Calculated properties

Formula  Theory  Length of the breaking N-H bond in the transition state [angstrom]  ν‡ (magnitude of the imaginary frequency, fixed slab) [cm⁻¹]  Transition-state net Bader charge of the adsorbate [e]  ZPE correction to E<sub>a</sub>,fwd [eV]
reaction Ta((CH3)3CN)(N(CH3)2)2(NH3)* → Ta((CH3)3CN)(N(CH3)2)2(NH2)* + H* on N-terminated ε-TaN(10-11)  rev-vdW-DF2  1.29  1330  -0.27  -0.16
reaction Mo(N(CH3)2)4(NH2)* → Mo(N(CH3)2)4(NH)* + H* on Mo/N-terminated β-Mo2N(001)  rev-vdW-DF2  1.39  1281  -1.20  -0.18